According to SCAN, cubic TiSiO₄ (titanium orthosilicate) [F4̄3m] has a theoretical lowest direct band-gap energy E_dir of 4.790 eV.
According to B3LYP, hexagonal-diamond germanium (remark: doubtful: the step to a band edge, which was taken from another method's bands, may not hold here) has a theoretical energy gap of 0.00 eV.
According to HSEsol, monoclinic Zn₂HfSnN₄ [Pc] (ε_[010] = +1.5%, uniaxial) has a theoretical energy gap of 2.31 eV.
At the LDA level, trigonal Ti₂Se [P3̄m1] (remark: doubtful) shows a density of states within about 0.2 eV of the Fermi energy of 0.449 states/eV per atom.